formula & space group & system & theory & remark & result \\
\hline
missing As atom with added H near the Al$_{2}$O$_{3}$-on-Ga-terminated-GaAs(001) interface & - & depth 1.7 Å in GaAs from interface 1, upper cation-terminated GaAs(001)/Al$_{2}$O$_{3}$ interface & r²SCAN & one site in one model; includes a wider rearrangement of the stack; not checked against measurements & energy gain on capture of a free H atom (positive if bound) without change of the charge state -1 1.94 eV \\
H_ad on the Si-terminated TaSi$_{2}$(10-12) slab already carrying 17.7 Ta adatoms per nm² & - & surface cell area 1.53 nm² & rev-vdW-DF2 & the layer has a lower arrangement that the search missed & net QTAIM charge on the adsorbate -0.56 e; adsorption-induced work function shift Δφ 0.02 eV; largest harmonic frequency of the adsorbed species 1221 cm-1 \\
(101) surface of α-cristobalite SiO$_{2}$ bearing 2.4 trimethylsiloxy and 2.4 OH groups per square nanometer & - & C atom (in CH2; bonded to 2 H, and to C and Si of the surface) of reacted CH2 (turned into C2H5 (with CH3 from the slab, on Si)), adsorbed at an areal density of 0.61/nm² & r²SCAN ΔSCF on r²SCAN+rVV10 geometries & not checked against measurements; one of several forms of this termination; other products may be lower & C 1s binding energy shift relative to C bonded to 4 H in gas-phase CH$_{4}$ -2.03 eV; initial-state contribution to the carbon 1s chemical shift from carbon with 4 bonded hydrogen neighbours in CH$_{4}$ vapour -0.17 eV; screening contribution to the C 1s binding energy shift with respect to C bound to 4 H atoms in gaseous CH$_{4}$ -1.86 eV \\
amorphous In-Ga-Zn-O (In:Ga:Zn = 3:2:1) & - & H atom (neighbours Ga at 1.63 Å (which has 4 O), In at 1.96 Å (5 O); nearest O at 2.53 and 2.58 Å) at an O vacancy holding one H (charge +1; as H on metal; the missing O was bonded to 1 In, 2 Ga and 1 Zn; nearest metals Ga at 1.8 Å, In at 2.0 Å, Ga at 2.6 Å, Zn at 3.1 Å and Ga at 3.2 Å) & r²SCAN & such values missed their lab check, which had only other elements; a learned potential made the glass & ²H quadrupole coupling C_Q (eQV_zz/h) 0.069 MHz; η (EFG) 0.26 \\
gaseous InCl2(dmae) & - & name: dichloro(2-dimethylaminoethoxo)indium & binary-encounter-Bethe (BEB) theory on G0W0 levels//ωB97X-D3(BJ) & not checked against measurements & electron energy at the ionization cross section maximum 77 eV \\
bare InP(110) & - & etch step *PH2 + *PH → *P + PH3(g) (PH3 forming from PH2 and a neighbouring PH; once the site has reacted with 3 HCl), 1.47 nm² cell & rev-vdW-DF2//r²SCAN+rVV10 & not checked against measurements; a higher saddle may lie on the way; the initial surface may have a lower form; the reference surface relaxed to a lower form; the saddle covers only a later part of the step; the saddle covers only part of the step & E$_{a}$,rev (from the adsorbed products) 0.25 eV \\
the reaction Co(CH2CHCH2)(CO)3* → Co(CH2CHCH)(CO)3* + H* on Si-terminated CoSi2(111) precovered with 16.1 Si per nm² & - & 1.49 nm² cell & r²SCAN+rVV10//rev-vdW-DF2 & the same calculation in rev-vdW-DF2 missed its lab check on clean surfaces' barriers; the barrier may be too low, as DFT didn't follow the whole path & activation barrier relative to the adsorbed reactant 0.62 eV; apparent activation barrier, referenced to the gas-phase reactant -0.60 eV \\
diamond cubic Si & Fd-3m, cubic & defect pair of an Al substitutional and the C interstitial, total magnetic moment 0 μB for q = +1 and 1 μB for q = 0, metastable configuration at q = 0 & HISS + one-dimensional multiphonon theory with HSE06 coupling & it has rearranged away from the named sites; the same atoms are lower as another defect; from an extrapolated curve; other routes probably dominate; such values missed their lab check badly, and real capture can be far faster & electron trapping cross-section at 300 K, direct multiphonon mechanism, trap charge +1 before capture 3.9e-23 cm² \\